Computed values

With r2SCAN+rVV10, we obtain for Co2Si-type dinickel germanide (101) on an α-W(111) substrate an ideal work of separation of 4.57 J/m², a shortest interatomic distance across the interface of 2.46 Å and a contact potential difference (CPD) of 0.568 eV.
With r2SCAN+rVV10, we obtain for Ru(0001) on BaSO4(100) (baryte structure) (remark: this method failed a lab check: a work of adhesion's change between two substrates) an ideal work of separation of 0.720 J/m², a W<sub>ad</sub> (capped at 2γ_metal) of 0.723 J/m² and a contact angle of 141 °.
Calculations on the cubic zinc telluride (110)/cubic calcium oxide (100) interface with r2SCAN+rVV10 with HSE06 band edges yield a hole barrier from ZnTe into CaO of 1.74 eV and an electron barrier from CaO into ZnTe of -1.54 eV.
With HSE06 hybrid DFT, we obtain for orthorhombic Ag<sub>2</sub>SiO<sub>3</sub> (space group #19) a theoretical direct band gap of 2.03 eV.
With r2SCAN+rVV10 with HSE06 band edges, we obtain for the rhombohedral copper gallium oxide (01-12)/cubic lead fluoride (110) interface a hole barrier from CuGaO<sub>2</sub> into PbF<sub>2</sub> of 2.77 eV and an electron barrier from PbF<sub>2</sub> into CuGaO<sub>2</sub> of -0.217 eV.
Calculations on the tetragonal copper zinc germanium sulfide (001)/cubic cesium tellurium bromide (100) interface with r2SCAN+rVV10 with HSE06 band edges yield a hole barrier from Cu<sub>2</sub>ZnGeS<sub>4</sub> into Cs<sub>2</sub>TeBr<sub>6</sub> of 0.850 eV and an electron barrier from Cs<sub>2</sub>TeBr<sub>6</sub> into Cu<sub>2</sub>ZnGeS<sub>4</sub> of 0.0741 eV.
Calculations on P42/mnm MgH2(110) on P-3m1 SnS2(0001) with r2SCAN+rVV10 with HSE06 band edges yield a hole barrier from MgH<sub>2</sub> into SnS<sub>2</sub> of -0.0509 eV and an electron barrier from SnS<sub>2</sub> into MgH<sub>2</sub> of 2.55 eV.
Calculations on cubic LuRh<sub>2</sub>(100) on an α-W(100) substrate, lattice match 4 with r2SCAN+rVV10 yield an ideal work of separation of 5.37 J/m², a shortest interatomic distance across the interface of 2.57 Å and a contact potential difference (CPD) of 0.191 eV.
Calculations on the junction between In<sub>0.125</sub>Al<sub>0.375</sub>Ga<sub>0.5</sub>N and Al<sub>0.125</sub>Ga<sub>0.875</sub>N grown on ZnO(0001) with HSE06 with spin–orbit coupling yield an electron barrier from In<sub>0.125</sub>Al<sub>0.375</sub>Ga<sub>0.5</sub>N into Al<sub>0.125</sub>Ga<sub>0.875</sub>N of 0.0267 eV and a theoretical band gap of Al<sub>0.125</sub>Ga<sub>0.875</sub>N of 3.25 eV.
Calculations on Fm-3m SrS(100) on Pm-3m KMnF3(100) with r2SCAN+rVV10 yield an ideal work of separation of 1.37 J/m², a shortest interatomic distance across the interface of 2.40 Å and an interface dipole Δ of 0.537 eV.
Calculations on face-centered cubic gold(111) on an orthorhombic AlInN<sub>2</sub>(110) [wurtzite (10-10)] substrate with r2SCAN+rVV10 yield a shortest interatomic distance across the interface of 2.25 Å and an interface dipole Δ of 0.744 eV.
Calculations on P-6m2 NbN(10-10) on R3m InGaZnO4(11-20) with r2SCAN+rVV10 with HSE06 band edges (remark: this method failed a lab check: a barrier's change between two metals on one substrate) yield a Φ<sub>Bn</sub> of 0.623 eV and a Φ<sub>Bp</sub> of 2.36 eV.
Calculations on the cubic calcium oxide (100)/tetragonal barium titanate (110) interface with r2SCAN+rVV10 with HSE06 band edges yield a hole barrier from CaO into BaTiO<sub>3</sub> of 1.25 eV and an electron barrier from BaTiO<sub>3</sub> into CaO of 3.28 eV.
With r2SCAN+rVV10 with HSE06 band edges, we obtain for the tetragonal palladium sulfide (110)/cubic strontium titanate (110) interface a hole barrier from PdS into SrTiO<sub>3</sub> of 2.20 eV and an electron barrier from SrTiO<sub>3</sub> into PdS of -0.250 eV.
Calculations on cubic strontium titanate (100) on a cubic lead selenide (100) substrate with r2SCAN+rVV10 yield an ideal work of separation of 0.564 J/m², a shortest interatomic distance across the interface of 2.72 Å and an interface dipole Δ of 0.0110 eV.
With r2SCAN+rVV10, we obtain for tetragonal PrSF(001) on a cubic SrN<sub>2</sub>O<sub>6</sub>(100) substrate an ideal work of separation of 0.352 J/m², a shortest interatomic distance across the interface of 2.60 Å and an interface dipole Δ of -0.186 eV.